{"compound": "RbSr(CO3)F", "space_group": "P-6m2", "system": "electrons", "method": "HSE06 + spin-orbit coupling", "Seebeck coefficient at room temperature and a carrier concentration of 1e+18 cm⁻³ [μV K⁻¹]": -420, "Seebeck coefficient at room temperature and a carrier concentration of 1e+19 cm⁻³ [μV K⁻¹]": -228, "Seebeck coefficient at room temperature and a carrier concentration of 1e+20 cm⁻³ [μV K⁻¹]": -77}
{"compound": "Ag2Sc2ZrS6", "space_group": "P-31m", "system": "free holes", "method": "HSE06 + spin-orbit coupling", "Seebeck coefficient at room temperature and a carrier concentration of 1e+18 cm⁻³ [μV K⁻¹]": 584, "Seebeck coefficient at room temperature and a carrier concentration of 1e+19 cm⁻³ [μV K⁻¹]": 394, "Seebeck coefficient at room temperature and a carrier concentration of 1e+20 cm⁻³ [μV K⁻¹]": 228, "Seebeck coefficient at room temperature and a carrier concentration of 1e+21 cm⁻³ [μV K⁻¹]": 66}
{"compound": "AgInTeSe", "space_group": "I212121", "system": "electrons as charge carriers", "method": "r2SCAN + spin-orbit coupling", "remark": "The undoped crystal's own electrons and holes change the coefficient by 10 μV/K or more up to 10¹⁸ per cm³ at 900 K, and the second set's often at heavier doping and lower temperature too. Those values hang on the gap, and on giving electrons and holes the same relaxation time. r2SCAN usually makes a gap too narrow. HSE06 gives these bands a gap of 0.81 eV", "Seebeck coefficient at room temperature and a carrier concentration of 1e+18 cm⁻³ [μV K⁻¹]": -157, "Seebeck coefficient at room temperature and a carrier concentration of 1e+19 cm⁻³ [μV K⁻¹]": -53}
{"compound": "Ba2InO3Br", "space_group": "P4/nmm", "system": "holes", "method": "HSE06 + spin-orbit coupling", "Seebeck coefficient at room temperature and a carrier concentration of 1e+18 cm⁻³ [μV K⁻¹]": 543, "Seebeck coefficient at room temperature and a carrier concentration of 1e+19 cm⁻³ [μV K⁻¹]": 344, "Seebeck coefficient at room temperature and a carrier concentration of 1e+20 cm⁻³ [μV K⁻¹]": 149, "Seebeck coefficient at room temperature and a carrier concentration of 1e+21 cm⁻³ [μV K⁻¹]": 21}
{"compound": "Ba3In2(PO4)4", "space_group": "P21/c", "system": "electrons as charge carriers", "method": "HSE06 + spin-orbit coupling", "Seebeck coefficient at room temperature and a carrier concentration of 1e+18 cm⁻³ [μV K⁻¹]": -405, "Seebeck coefficient at room temperature and a carrier concentration of 1e+19 cm⁻³ [μV K⁻¹]": -214, "Seebeck coefficient at room temperature and a carrier concentration of 1e+20 cm⁻³ [μV K⁻¹]": -68}
{"compound": "Cd2Si2AsP3", "space_group": "C2", "system": "electrons as charge carriers", "method": "r2SCAN + spin-orbit coupling", "Seebeck coefficient at room temperature and a carrier concentration of 1e+18 cm⁻³ [μV K⁻¹]": -369, "Seebeck coefficient at room temperature and a carrier concentration of 1e+19 cm⁻³ [μV K⁻¹]": -184, "Seebeck coefficient at room temperature and a carrier concentration of 1e+20 cm⁻³ [μV K⁻¹]": -80, "Seebeck coefficient at room temperature and a carrier concentration of 1e+21 cm⁻³ [μV K⁻¹]": -33}
{"compound": "Ag4CdSi2S7", "space_group": "Cc", "system": "electrons as charge carriers", "method": "HSE06 + spin-orbit coupling", "Seebeck coefficient at room temperature and a carrier concentration of 1e+18 cm⁻³ [μV K⁻¹]": -312, "Seebeck coefficient at room temperature and a carrier concentration of 1e+19 cm⁻³ [μV K⁻¹]": -135, "Seebeck coefficient at room temperature and a carrier concentration of 1e+20 cm⁻³ [μV K⁻¹]": -36}
{"compound": "LuIrSi", "space_group": "Pnma", "system": "holes", "method": "HSE06 + spin-orbit coupling", "Seebeck coefficient at room temperature and a carrier concentration of 1e+18 cm⁻³ [μV K⁻¹]": -8, "Seebeck coefficient at room temperature and a carrier concentration of 1e+19 cm⁻³ [μV K⁻¹]": -8, "Seebeck coefficient at room temperature and a carrier concentration of 1e+20 cm⁻³ [μV K⁻¹]": -8, "Seebeck coefficient at room temperature and a carrier concentration of 1e+21 cm⁻³ [μV K⁻¹]": 0}
{"compound": "HfGeSe", "space_group": "P4/nmm", "system": "free holes", "method": "HSE06 + spin-orbit coupling", "Seebeck coefficient at room temperature and a carrier concentration of 1e+18 cm⁻³ [μV K⁻¹]": 14, "Seebeck coefficient at room temperature and a carrier concentration of 1e+19 cm⁻³ [μV K⁻¹]": 17, "Seebeck coefficient at room temperature and a carrier concentration of 1e+20 cm⁻³ [μV K⁻¹]": 43, "Seebeck coefficient at room temperature and a carrier concentration of 1e+21 cm⁻³ [μV K⁻¹]": 38}
{"compound": "CdAlAsSe", "space_group": "R3m", "system": "free holes", "method": "HSE06 + spin-orbit coupling", "Seebeck coefficient at room temperature and a carrier concentration of 1e+18 cm⁻³ [μV K⁻¹]": 402, "Seebeck coefficient at room temperature and a carrier concentration of 1e+19 cm⁻³ [μV K⁻¹]": 222, "Seebeck coefficient at room temperature and a carrier concentration of 1e+20 cm⁻³ [μV K⁻¹]": 112, "Seebeck coefficient at room temperature and a carrier concentration of 1e+21 cm⁻³ [μV K⁻¹]": 43}
{"compound": "scheelite-type potassium metaperiodate", "system": "electrons as charge carriers", "method": "r2SCAN + spin-orbit coupling", "Seebeck coefficient at room temperature and a carrier concentration of 1e+18 cm⁻³ [μV K⁻¹]": -454, "Seebeck coefficient at room temperature and a carrier concentration of 1e+19 cm⁻³ [μV K⁻¹]": -260, "Seebeck coefficient at room temperature and a carrier concentration of 1e+20 cm⁻³ [μV K⁻¹]": -98, "Seebeck coefficient at room temperature and a carrier concentration of 1e+21 cm⁻³ [μV K⁻¹]": -25}
{"compound": "orthorhombic silicon(IV) selenide", "space_group": "Ibam", "system": "free holes", "method": "r2SCAN + spin-orbit coupling", "Seebeck coefficient at room temperature and a carrier concentration of 1e+18 cm⁻³ [μV K⁻¹]": 611, "Seebeck coefficient at room temperature and a carrier concentration of 1e+19 cm⁻³ [μV K⁻¹]": 414, "Seebeck coefficient at room temperature and a carrier concentration of 1e+20 cm⁻³ [μV K⁻¹]": 224, "Seebeck coefficient at room temperature and a carrier concentration of 1e+21 cm⁻³ [μV K⁻¹]": 72}
{"compound": "SmCdGa", "space_group": "P-62m", "system": "electrons as charge carriers", "method": "DFT-HSE06", "Seebeck coefficient at room temperature and a carrier concentration of 1e+18 cm⁻³ [μV K⁻¹]": -14, "Seebeck coefficient at room temperature and a carrier concentration of 1e+19 cm⁻³ [μV K⁻¹]": -14, "Seebeck coefficient at room temperature and a carrier concentration of 1e+20 cm⁻³ [μV K⁻¹]": -13, "Seebeck coefficient at room temperature and a carrier concentration of 1e+21 cm⁻³ [μV K⁻¹]": -11}
{"compound": "Dion–Jacobson phase CsSr2Nb3O10", "system": "free holes", "method": "r2SCAN + spin-orbit coupling", "Seebeck coefficient at room temperature and a carrier concentration of 1e+18 cm⁻³ [μV K⁻¹]": 742, "Seebeck coefficient at room temperature and a carrier concentration of 1e+19 cm⁻³ [μV K⁻¹]": 544, "Seebeck coefficient at room temperature and a carrier concentration of 1e+20 cm⁻³ [μV K⁻¹]": 347, "Seebeck coefficient at room temperature and a carrier concentration of 1e+21 cm⁻³ [μV K⁻¹]": 158}
{"compound": "indium(II) selenide (InSe)", "space_group": "I4/mmm", "system": "electrons as charge carriers", "method": "HSE06 + spin-orbit coupling", "Seebeck coefficient at room temperature and a carrier concentration of 1e+18 cm⁻³ [μV K⁻¹]": -160, "Seebeck coefficient at room temperature and a carrier concentration of 1e+19 cm⁻³ [μV K⁻¹]": -244, "Seebeck coefficient at room temperature and a carrier concentration of 1e+20 cm⁻³ [μV K⁻¹]": -95, "Seebeck coefficient at room temperature and a carrier concentration of 1e+21 cm⁻³ [μV K⁻¹]": -21}
{"compound": "Ba3Te2O9", "space_group": "P63/mmc", "system": "electrons as charge carriers", "method": "r2SCAN + spin-orbit coupling", "Seebeck coefficient at room temperature and a carrier concentration of 1e+18 cm⁻³ [μV K⁻¹]": -402, "Seebeck coefficient at room temperature and a carrier concentration of 1e+19 cm⁻³ [μV K⁻¹]": -214, "Seebeck coefficient at room temperature and a carrier concentration of 1e+20 cm⁻³ [μV K⁻¹]": -71}